Simulation summary

r²SCAN+rVV10 predicts that an isolated slab of 6 cation layers cleaved from bulk α-Ga2O3 (corundum, R-3c) along the (0001) plane (indexed in a 5.0 × 5.0 × 13.4 Å basis, double-sided HF adsorption, 1 per side per 22 Å² cell) (remark: not checked against measurements) has a σ_surf along the 4.99 Å cell vector (tension-positive convention) of -1.72 N/m, a surface stress component perpendicular to the 4.99 Å axis (positive in tension) of -1.93 N/m and a magnitude of the surface stress f_xy (x along the 4.99 Å cell edge) of 1.02 N/m.